Calculated properties

Q: What does HSE06 give for LiYC [P4/nmm]?
A: The ΔH<sub>f</sub> is -0.02 eV atom⁻¹.

Task: estimate the r2SCAN result for SrPd<sub>2</sub>Si<sub>2</sub> [I4/mmm].
Answer: ΔH<sub>f</sub> -0.76 eV atom⁻¹

Q: What does PBEsol give for LiMgIrGe [F-43m]?
A: The ΔH<sub>f</sub> is -0.41 eV atom⁻¹.

Task: estimate the r²SCAN+rVV10 result for beta-Ag<sub>2</sub>CdI<sub>4</sub> [I-4].
Answer: ΔH<sub>f</sub> -0.44 eV atom⁻¹

Q: What does PBE give for PbBi<sub>2</sub>O<sub>5</sub> [C2/c]?
A: The ΔH<sub>f</sub> is -1.01 eV atom⁻¹.

Task: estimate the r²SCAN+rVV10 result for SrNiN [P4/mmm].
Answer: ΔH<sub>f</sub> -0.67 eV atom⁻¹

Q: What does r2SCAN give for Ba<sub>3</sub>Pb<sub>5</sub>S<sub>8</sub> [R-3m]?
A: The ΔH<sub>f</sub> is -1.31 eV atom⁻¹.

Q: What does r²SCAN+rVV10 give for Hf2ZnN [P63/mmc]?
A: The ΔH<sub>f</sub> is -1.08 eV atom⁻¹.

Q: What does r2SCAN give for TaVC<sub>2</sub> [P6<sub>3</sub>/mmc]?
A: The ΔH<sub>f</sub> is -0.57 eV atom⁻¹.

Q: What does r2SCAN give for LiSr<sub>2</sub>NCl<sub>2</sub> [P-3m1]?
A: The ΔH<sub>f</sub> is -1.80 eV atom⁻¹.

Task: estimate the r²SCAN+rVV10 result for ordered Ba<sub>0.5</sub>Ca<sub>0.5</sub>Te [R-3m].
Answer: ΔH<sub>f</sub> -2.00 eV atom⁻¹

Task: estimate the r2SCAN result for Ba<sub>15</sub>Be<sub>4</sub>O<sub>12</sub>Te<sub>7</sub> [P-3m1].
Answer: ΔH<sub>f</sub> -2.51 eV atom⁻¹